defect-free In-O bonding site near the interface of an a-SiO2 film on a-InGaZnO4 (model 2), 0.4 Å into the amorphous SiO2 from interface 1, total charge 0, reaction: In-O + H2O → In-OH + H-O
functional: RPBE
remark: one path at one site in one model; the bonds that change differ from those named; an end point may not be fully relaxed; the start differs between HSE06 and r2SCAN; not checked against measurements
energy of the initial state relative to the neutral site alone and H2O in the gas: 1.11 eV

non-defect Hf-O bond near the interface of a-In2O3 covered by a-HfO2, 1.5 Å into the amorphous HfO2 from interface 2, total charge 0, reaction: Hf-O + H2O → Hf-OH + H-O
functional: DFT-r2SCAN
remark: one path at one site in one model; the bonds that change differ from those named; not checked against measurements
energy of the initial state relative to the neutral site alone and H2O in the gas: -0.25 eV
energy of the transition state relative to the neutral site alone and H2O in the gas: 0.51 eV
energy of the final state relative to the neutral site alone and H2O in the gas: 0.19 eV

a regular Al-O bond near the interface of Al2O3 on As-terminated In0.5Ga0.5As(001), 1.0 Å into the amorphous Al2O3 from interface 1, the upper As-terminated (001) face of In0.5Ga0.5As against Al2O3, total charge 0, reaction: Al-O + H2O → Al-OH + H-O
functional: RPBE
remark: one path at one site in one model; the bonds that change differ from those named; the reactants have a lower arrangement; not checked against measurements
energy of the initial state relative to the neutral site alone and H2O in the gas: 1.15 eV

regular germanium-germanium bond close to the Ge(001)/nitrided GeO2 interface, 1.1 Å into the Ge from interface 2, total charge 0, reaction: among the atoms of Ge-Ge + H2O, a step that breaks Ge-Ge and O-H and forms Ge-H and Ge-H
functional: DFT-r2SCAN
remark: one path at one site in one model; not checked against measurements
energy of the initial state relative to the neutral site alone and H2O in the gas: -0.06 eV
energy of the final state relative to the neutral site alone and H2O in the gas: 0.85 eV

non-defect Zn-O bond near the interface of a-InGa3Zn2O8 covered by a-Al2O3, 1.6 Å into the amorphous InGa3Zn2O8 from interface 1, total charge 0, reaction: Zn-O + H2O → Zn-OH + H-O
functional: DFT-HSE06
remark: one path at one site in one model; the bonds that change differ from those named; not checked against measurements
energy of the initial state relative to the neutral site alone and H2O in the gas: -0.28 eV
energy of the transition state relative to the neutral site alone and H2O in the gas: 0.55 eV
energy of the final state relative to the neutral site alone and H2O in the gas: 0.07 eV

non-defect Ga-O bond near the interface of a-In3GaZn2O8 covered by a-Al2O3, 0.4 Å into the amorphous Al2O3 from interface 1, total charge 0, reaction: Ga-O + H2O → Ga-OH + H-O
functional: RPBE
remark: one path at one site in one model; may include a change elsewhere in the stack; not checked against measurements
energy of the initial state relative to the neutral site alone and H2O in the gas: 0.77 eV
energy of the transition state relative to the neutral site alone and H2O in the gas: 1.79 eV

vacant O site near the interface of SiO2 on 4H-SiC (0001) and (000-1), 0.4 Å into the amorphous SiO2 from interface 2, the C face, (000-1), of 4H-SiC against SiO2, total charge 0, reaction: Si-C + H2O → Si-OH + H-C
functional: DFT-HSE06
remark: one path at one site in one model; not checked against measurements
energy of the initial state relative to the neutral site alone and H2O in the gas: 1.16 eV
energy of the transition state relative to the neutral site alone and H2O in the gas: 1.35 eV
energy of the final state relative to the neutral site alone and H2O in the gas: -1.69 eV

non-defect Ga-O bond near the interface of a-InGa3Zn2O8 covered by a-HfO2, 2.2 Å into the amorphous InGa3Zn2O8 from interface 1, total charge 0, reaction: Ga-O + H2O → Ga-OH + H-O
functional: DFT-HSE06
remark: one path at one site in one model; an end point may not be fully relaxed; may include a change elsewhere in the stack; not checked against measurements
energy of the initial state relative to the neutral site alone and H2O in the gas: 0.03 eV
energy of the transition state relative to the neutral site alone and H2O in the gas: 0.58 eV
energy of the final state relative to the neutral site alone and H2O in the gas: 0.07 eV

oxygen vacancy near the SiO2/Si(001) interface, 0.0 Å into the Si from interface 1, total charge 0, reaction: Si-Si + H2O → Si-OH + H-Si
functional: DFT-HSE06
remark: one path at one site in one model; the bonds that change differ from those named; may include a change elsewhere in the stack; not checked against measurements
energy of the initial state relative to the neutral site alone and H2O in the gas: 0.13 eV
energy of the transition state relative to the neutral site alone and H2O in the gas: 2.24 eV
energy of the final state relative to the neutral site alone and H2O in the gas: 0.00 eV

vacant O site near the interface of SiO2 on the (001) surface of Si0.75Ge0.25 strained to Si, 0.9 Å into the Si0.75Ge0.25 from interface 1, total charge 0, reaction: Si-Si + H2O → Si-OH + H-Si
functional: RPBE
remark: one path at one site in one model; not checked against measurements
energy of the initial state relative to the neutral site alone and H2O in the gas: 0.42 eV
energy of the transition state relative to the neutral site alone and H2O in the gas: 1.50 eV
energy of the final state relative to the neutral site alone and H2O in the gas: 0.08 eV

non-defect Zn-O bond near the interface of a-InGaZn4O7 covered by a-Al2O3, 0.2 Å into the amorphous Al2O3 from interface 1, total charge 0, reaction: Zn-O + H2O → Zn-OH + H-O
functional: HISS
remark: one path at one site in one model; not checked against measurements
energy of the initial state relative to the neutral site alone and H2O in the gas: 0.67 eV
energy of the transition state relative to the neutral site alone and H2O in the gas: 2.07 eV
energy of the final state relative to the neutral site alone and H2O in the gas: 0.81 eV

regular silicon-silicon bond near the interface of Si4O5N2 on Si(001), 1.0 Å into the Si from interface 1, total charge 0, reaction: Si-Si + H2O → Si-OH + H-Si
functional: r2SCAN+rVV10
remark: one path at one site in one model; not checked against measurements
energy of the initial state relative to the neutral site alone and H2O in the gas: -0.63 eV
energy of the transition state relative to the neutral site alone and H2O in the gas: 1.43 eV
energy of the final state relative to the neutral site alone and H2O in the gas: -0.39 eV

an O vacancy near the interface of monoclinic HfO2(001) on amorphous SiO2, 6.0 Å into the amorphous SiO2 from interface 1, total charge 0, reaction: Si-Si + H2O → Si-OH + H-Si
functional: DFT-r2SCAN
remark: one path at one site in one model; may include a change elsewhere in the stack; not checked against measurements
energy of the initial state relative to the neutral site alone and H2O in the gas: -0.23 eV
energy of the transition state relative to the neutral site alone and H2O in the gas: 1.58 eV
energy of the final state relative to the neutral site alone and H2O in the gas: -0.89 eV

O vacancy near the interface of a HfO2 and SiO2 bilayer on Si(001), HfO2 outermost, 0.3 Å into the Si from interface 1, the upper (001) face of Si against SiO2, total charge 0, reaction: Si-Si + H2O → Si-OH + H-Si
functional: DFT-r2SCAN
remark: one path at one site in one model; not checked against measurements
energy of the initial state relative to the neutral site alone and H2O in the gas: -1.64 eV
energy of the transition state relative to the neutral site alone and H2O in the gas: 1.58 eV
energy of the final state relative to the neutral site alone and H2O in the gas: -0.04 eV

non-defect Si-O bond near the interface of a-SiO2 covered by a-La2O3, 2.7 Å into the amorphous SiO2 from interface 1, total charge 0, reaction: Si-O + H2O → Si-OH + H-O
functional: HISS
remark: one path at one site in one model; not checked against measurements
energy of the initial state relative to the neutral site alone and H2O in the gas: 0.89 eV
energy of the final state relative to the neutral site alone and H2O in the gas: -0.92 eV

non-defect In-O bond near the interface of a-InGaZnO4 covered by a-Al2O3, 3.3 Å into the amorphous InGaZnO4 from interface 2, total charge 0, reaction: In-O + H2O → In-OH + H-O
functional: r2SCAN+rVV10
remark: one path at one site in one model; may include a change elsewhere in the stack; not checked against measurements
energy of the initial state relative to the neutral site alone and H2O in the gas: -0.68 eV
energy of the transition state relative to the neutral site alone and H2O in the gas: -0.11 eV

V_O defect in the vicinity of the interface between HfO2/SiO2 and Si0.75Ge0.25(001) coherently strained to Si, 0.3 Å into the Si0.75Ge0.25 from interface 1, the upper (001) face of Si0.75Ge0.25 against SiO2, total charge 0, reaction: Si-Si + H2O → Si-OH + H-Si
functional: DFT-r2SCAN
remark: one path at one site in one model; not checked against measurements
energy of the initial state relative to the neutral site alone and H2O in the gas: -1.64 eV
energy of the transition state relative to the neutral site alone and H2O in the gas: 1.56 eV
energy of the final state relative to the neutral site alone and H2O in the gas: -0.11 eV

ordinary near-interface As–As bond in Al2O3/GaAs(001) (As-terminated substrate), 1.0 Å into the GaAs from interface 1, the upper As-terminated (001) face of GaAs against Al2O3, total charge 0, reaction: As-As + H2O → As-OH + H-As
functional: DFT-HSE06
remark: one path at one site in one model; an end point may not be fully relaxed; not checked against measurements
energy of the initial state relative to the neutral site alone and H2O in the gas: -0.24 eV
energy of the transition state relative to the neutral site alone and H2O in the gas: 1.67 eV
energy of the final state relative to the neutral site alone and H2O in the gas: 1.09 eV